DFT results

Q: What does PBEsol on r2SCAN geometries give for Ca_Ru at the (0001) I1 stacking fault in Ru [P6₃/mmc, #194] (remark: not checked against measurements; the reference site may not be converged)?
A: The segregation energy at the site closest to the fault plane (negative = bound) is -0.592 eV.

Q: What does PBEsol on r2SCAN geometries give for substitutional Se on the W site at the maximum of the generalized stacking fault energy (GSFE) curve for 1/2[11-1] slip on the (112) plane in W [Im-3m, #229] (remark: not checked against measurements)?
A: The segregation energy at the site closest to the fault plane (negative = bound) is -1.536 eV.

Task: estimate the HSE06 on r2SCAN geometries (VASP) result for Bi substituting for Ge at an extrinsic stacking fault (ESF) on (111) in Ge [Fd-3m, #227] (charge +1) (remark: not checked against measurements).
Answer: segregation energy at the site closest to the fault plane (negative = bound) -0.012 eV and E_seg at the most stable site near the fault, negative for binding -0.065 eV

Q: What does PBEsol on r2SCAN geometries give for substitutional Hf on the Al sublattice at an anti-phase boundary on (110) in AlNi [Pm-3m, #221] (with a shift of 1/2[1-11], after sliding sideways from the ideal structure) (remark: not checked against measurements)?
A: The segregation energy at the site closest to the fault plane (negative = bound) is -0.169 eV.

Q: What does r2SCAN give for nitrogen occupying the carbon site at a single Shockley fault with (4,2) stacking on the (0001) plane of CSi [P6₃mc, #186] (6H polytype, Zhdanov numbers counted towards the Si face, charge +1) (remark: not checked against measurements)?
A: The dopant segregation energy at the site closest to the fault plane, taken from the side of the polar fault with the lower dopant energy, negative values meaning segregation is favored is 0.113 eV and the dopant segregation energy at the most favorable site near the fault, taken from the side of the polar fault with the lower dopant energy, negative values meaning segregation is favored is 0.017 eV.

Task: estimate the RPBE on r2SCAN geometries result for Sc on W's site at the stacking fault on (110) in WSi2 [I4/mmm] (with a shift of 1/4[1-11]) (remark: not checked against measurements).
Answer: segregation energy at the site closest to the fault plane (negative = bound) -0.431 eV

Task: estimate the PBEsol on rescaled r2SCAN geometries (VASP) result for substitutional B on the In site at the (111) intrinsic stacking fault in AsIn [F-43m, #216] (charge 0) (remark: not checked against measurements).
Answer: segregation energy at the site closest to the fault plane (negative = bound) 0.024 eV and E_seg at the most stable site near the fault, negative for binding -0.020 eV

Q: What does r2SCAN give for W on Os's site at the I2 stacking fault on (0001) in Os [P63/mmc] (remark: not checked against measurements; the reference site may not be converged)?
A: The segregation energy at the site closest to the fault plane (negative = bound) is -0.059 eV.

Q: What does RPBE on rescaled r2SCAN geometries (VASP) give for Rh on Al's site at the intrinsic stacking fault on (111) in Al [Fm-3m] (remark: not checked against measurements; the reference site may not be converged)?
A: The segregation energy at the site closest to the fault plane (negative = bound) is 0.090 eV and the E_seg at the most stable site near the fault, negative for binding is -0.071 eV.

Task: estimate the PBEsol on r2SCAN geometries result for Ge on Pt's site at the top of the slip by 1/6[11-2] on (111) in Pt [Fm-3m] (remark: not checked against measurements).
Answer: segregation energy at the site closest to the fault plane (negative = bound) -0.089 eV

Task: estimate the r2SCAN (VASP) result for C replacing Si at the coherent twin interface with (111) twin plane in Si [Fd-3m, #227] (charge 0) (remark: not checked against measurements).
Answer: segregation energy at the site closest to the fault plane (negative = bound) 0.049 eV, E_seg at the most stable site near the fault, negative for binding -0.003 eV and change in fault energy per 1% of sites, estimated for a dilute random solid solution -1.2 mJ/m²

Q: What does RPBE on rescaled rev-vdW-DF2 geometries give for Mo substituting for one Si atom at a depth of 2.6 Å in Si-terminated RhSi(011) (MnP structure) (axes b < a < c) (remark: the same calculation in rev-vdW-DF2 missed its lab check on pure metals; reference state: a whole plane shifted sideways, so it may depend on the slab's size)?
A: The segregation energy ΔE_seg referenced to a like site 4.2 Å beneath the surface (negative values favour this site) is -0.52 eV.

Task: estimate the PBEsol on r2SCAN geometries result for substitutional V on the Cu site at the (111) intrinsic stacking fault in Cu [Fm-3m, #225] (remark: not checked against measurements).
Answer: segregation energy at the site closest to the fault plane (negative = bound) 0.027 eV and E_seg at the most stable site near the fault, negative for binding -0.011 eV

Q: What does r2SCAN give for W replacing Ti at the metal-centered coherent twin boundary (cations on the twin plane), (111), in NTi [Fm-3m, #225] (remark: not checked against measurements; the reference site may not be converged)?
A: The segregation energy at the site closest to the fault plane (negative = bound) is -0.730 eV and the change in fault energy per 1% of sites, estimated for a dilute random solid solution is -14.9 mJ/m².

Q: What does PBEsol on rescaled r2SCAN geometries (VASP) give for interstitial He at the coherent twin boundary on (111) in GaAs [F-43m] (a rotation twin, charge 0) (remark: not checked against measurements)?
A: The E_seg at the most favorable fault site, negative for attraction to the fault is -0.176 eV.

Q: What does r2SCAN give for Ge replacing N at the coherent twin interface with (111) twin plane in BN [F-43m, #216] (a rotation twin, charge -1) (remark: not checked against measurements)?
A: The dopant segregation energy at the site closest to the fault plane, taken from the side of the polar fault with the lower dopant energy, negative values meaning segregation is favored is -0.152 eV.

Task: estimate the PBEsol on rescaled r2SCAN geometries (VASP) result for As replacing In at the coherent twin interface with (111) twin plane in InP [F-43m, #216] (a rotation twin, charge 0) (remark: not checked against measurements).
Answer: segregation energy at the site closest to the fault plane (negative = bound) -0.018 eV and E_seg at the most stable site near the fault, negative for binding -0.057 eV

Q: What does PBEsol on r2SCAN geometries give for substitutional Au on the Ir site at the maximum of the generalized stacking fault energy (GSFE) curve for 1/6[11-2] slip on the (111) plane in Ir [Fm-3m, #225] (remark: not checked against measurements)?
A: The segregation energy at the site closest to the fault plane (negative = bound) is -0.316 eV.

Q: What does HSE06 on r2SCAN geometries give for Bi on N's site at the inversion domain boundary of the type IDB* on (10-10) in AlN [P63mc] (charge 0) (remark: not checked against measurements)?
A: The segregation energy at the site closest to the fault plane (negative = bound) is 0.216 eV and the E_seg at the most stable site near the fault, negative for binding is -0.062 eV.

Task: estimate the HSE06 on r2SCAN geometries result for substitutional Sc on the Cd site at the (111) intrinsic stacking fault in CdTe [F-43m, #216] (charge +1) (remark: not checked against measurements).
Answer: dopant segregation energy at the site closest to the fault plane, taken from the side of the polar fault with the lower dopant energy, negative values meaning segregation is favored -0.020 eV

Task: estimate the rev-vdW-DF2 result for one magnesium atom substituting for nickel in the uppermost plane of the nickel-terminated (100) face of delta-Ni₂Si (axes b < a < c) (remark: this method missed its lab check on pure metals; run without spin, though it may be magnetic).
Answer: segregation energy ΔE_seg referenced to a like site 4.4 Å beneath the surface (negative values favour this site) -1.45 eV

Q: What does r2SCAN give for substitutional Ru on the Mo site at the maximum of the generalized stacking fault energy (GSFE) curve for 1/2[1-11] slip on the (110) plane in Mo [Im-3m, #229] (remark: not checked against measurements)?
A: The segregation energy at the site closest to the fault plane (negative = bound) is -0.537 eV and the change in fault energy per 1% of sites, estimated for a dilute random solid solution is -34.5 mJ/m².

Task: estimate the r2SCAN+rVV10 on rescaled rev-vdW-DF2 geometries result for the Cu_Si defect 0.6 Å beneath the Co/Si-terminated (100) surface of CoSi (remark: the same calculation in rev-vdW-DF2 missed its lab check on pure metals; the slab may have a lower magnetic state).
Answer: segregation energy ΔE_seg referenced to a like site 4.4 Å beneath the surface (negative values favour this site) -0.02 eV

Q: What does HSE06 on r2SCAN geometries give for Ga substituting for Zn at a prismatic stacking fault (PSF) on (11-20) in OZn [P6₃mc, #186] (with a shift of 1/2[1-101], charge +1) (remark: not checked against measurements)?
A: The segregation energy at the site closest to the fault plane (negative = bound) is 0.053 eV and the E_seg at the most stable site near the fault, negative for binding is -0.082 eV.